First-principles data

| Formula | Space group | Case | Functional | Result |
|---|---|---|---|---|
| Sr3Ti2SnO9 | P-3m1, trigonal | -3.6% [11-20] uniaxial strain | r2SCAN meta-GGA | energy relative to the unstrained cell 14.56 meV/atom; uniaxial stress, positive in tension -10.54 GPa |
| K2HgBr3Cl | Cm, monoclinic | - | r2SCAN meta-GGA | mean electronic relative permittivity 3.195; long-wavelength refractive index (mean over directions) 1.787 |